niobium tungsten silicide NbW2Si6 (Fmmm), (001) facet, 13.7 Å thin film by DFT-PBE (remark: doubtful: it includes the strain energy of another functional's geometry) -> γ_surf 2.3 J/m^2
In4AlAs2Sb3 (R3m), (11-20) surface, 4.5 Å film by DFT-r2SCAN -> γ_surf 0.4 J/m^2
C49-TiSi2, (001) facet, 7.1 Å thin film by DFT-PBEsol -> γ_surf 1.9 J/m^2
Al6As5P (P31m), (10-10) surface, 12.0 Å film by SCAN (remark: doubtful: it includes the strain energy of another functional's geometry) -> γ_surf 0.8 J/m^2
LaCuOS (P-6m2), (11-20) facet, 8.0 Å thin film by SCAN (remark: doubtful: it includes the strain energy of another functional's geometry) -> γ_surf 0.2 J/m^2
Cr3TaCN3 (P3m1), (11-20) facet, 5.5 Å thin film by DFT-PBEsol (remark: doubtful) -> γ_surf 2.5 J/m^2
Rb6PAs (P-6m2), (11-20) surface, 6.1 Å film by PET-OMAD-S (machine-learned potential) (remark: doubtful: the cells may differ in a second way, such as a distortion that only some of them made, so their differences needn't come from the stated change) -> γ_surf 0.1 J/m^2
intermetallic WMo2 (P-3m1), (10-10) facet, 7.7 Å thin film by EAM (force field) -> γ_surf 2.6 J/m^2